Q: What does r²SCAN+rVV10 give for Pb3In [Pm-3m, cubic]?
A: The E_f is 0.01 eV atom⁻¹.

Q: What does DFT-r2SCAN give for Fe2Ni5Si [P4/mmm]?
A: The E_f is -0.24 eV atom⁻¹.

Q: What does DFT-r2SCAN give for NdYTe3 [Cmcm]?
A: The E_f is -1.70 eV atom⁻¹.

Q: What does DFT-r2SCAN give for Sn3NiNb5 [P63/mcm, hexagonal]?
A: The E_f is -0.20 eV atom⁻¹.

Task: estimate the DFT-r2SCAN result for AuPtBa2 [Fm-3m, cubic].
Answer: E_f -0.80 eV atom⁻¹

Measurements on NaNO3 (R-3c) find a formation enthalpy of -467.85 kJ/mol (298 K).
Task: estimate the DFT-r2SCAN result for soda niter (sodium nitrate).
Answer: E_f -1.01 eV atom⁻¹

Task: estimate the r²SCAN+rVV10 result for ZrCu4S4 [I-42m, tetragonal].
Answer: E_f -0.69 eV atom⁻¹

Q: What does DFT-r2SCAN give for Al4YEu [F-43m, cubic]?
A: The E_f is -0.50 eV atom⁻¹.

Task: estimate the DFT-r2SCAN result for PbGaF7 [Imma].
Answer: E_f -2.40 eV atom⁻¹

Task: estimate the DFT-r2SCAN result for CuAsF6 [R-3].
Answer: E_f -2.02 eV atom⁻¹

Task: estimate the r²SCAN+rVV10 result for Tl3SbS3 [R3m, rhombohedral].
Answer: E_f -0.37 eV atom⁻¹

Task: estimate the DFT-r2SCAN result for β-Cu4BaS3.
Answer: E_f -0.75 eV atom⁻¹

Task: estimate the r²SCAN+rVV10 result for AlAcN2 [P21/c, monoclinic].
Answer: E_f -1.52 eV atom⁻¹

Task: estimate the r²SCAN+rVV10 result for CsLaRh4As4 [P4/mmm].
Answer: E_f -0.84 eV atom⁻¹

Q: What does DFT-r2SCAN give for AlBe4Fe [F-43m, cubic]?
A: The E_f is -0.19 eV atom⁻¹.

Q: What does HSE06+D3 give for GaI [Cmcm]?
A: The E_f is -0.34 eV atom⁻¹.